formula	case	method	remark	shift in oxygen 1s binding energy from the average for atoms inside the amorphous SiO2 layer atop the channel [eV]	initial-state term of the O 1s XPS chemical shift, measured from the mean peak position within the amorphous SiO2 layer on the upper channel surface [eV]	total minus initial-state O 1s core-level shift, both relative to the mean line inside the amorphous SiO2 on the channel's upper face [eV]
La-doped HfO2/SiO2 dielectric stack on the (001) surface of silicon	O atom (bonded to 3 Hf at 2.09 to 2.16 Å; 5.3 Å into the amorphous HfO2 from the SiO2/HfO2 interface nearest the channel's lower face) in a stack	PBEsol ΔSCF on HSE06 geometries	atoms' shifts narrowly missed their lab check; one small model of the interface; includes this model's interface dipole	-2.02	-0.65	-1.37